DFT results

- In5AlP3Sb3 (Amm2), +1.6% uniaxial strain along [010]: DFT-HSE06 cell volume per atom 24.2 Å³ per atom
- Mg3Ga2P4 (#15), external pressure of 6 GPa: DFT-HSE06 cell volume per atom 18.3 Å³ per atom
- MgPbZnSe3 (P3m1): PET-OMat-S (machine-learned potential) cell volume per atom 23.2 Å³ per atom
- Hg4BeSe2Te3 (R3m): GAM cell volume per atom 33.8 Å³ per atom
- Nb3Ni2Si3Ge (#8): PET-OMat-S (machine-learned potential) cell volume per atom 14.5 Å³ per atom
- ordered Ge0.5Si3.5C (#160), -0.5% (11-20) biaxial strain: SevenNet-0 (machine-learned potential) cell volume per atom 16.1 Å³ per atom
- ordered Mg0.875Zn0.125 (#187), uniaxial strain ∥ [1-100]: +1%: DFT-PBEsol cell volume per atom 21.2 Å³ per atom
- RuCu2 (#63): AM05 cell volume per atom 12.2 Å³ per atom
- Ti2Co3NiAl10 (#38), uniaxial strain ∥ [010]: +0.8%: DFT-PBEsol cell volume per atom 13.6 Å³ per atom
- ordered Nb3Ga0.5Al0.5 (#187): MACE-MPA-0 (machine-learned potential) cell volume per atom 17.4 Å³ per atom
- ordered VMn2Ge0.5Si0.5 (#123): DFT-HSE06 cell volume per atom 11.3 Å³ per atom
- ordered Ga2.5Al0.5BN4 (#156), external pressure of 3 GPa: DFT-PBEsol cell volume per atom 9.8 Å³ per atom
- WRu (#74): DFT-r2SCAN cell volume per atom 15.1 Å³ per atom
- NbB2 (#194): MS-PBEl cell volume per atom 9.9 Å³ per atom
- NbRu5Al4 (P4/mmm), at 5 GPa: DFT-PBEsol cell volume per atom 13.4 Å³ per atom
- BaPbCl4 (#123): DFT-PBEsol cell volume per atom 29.5 Å³ per atom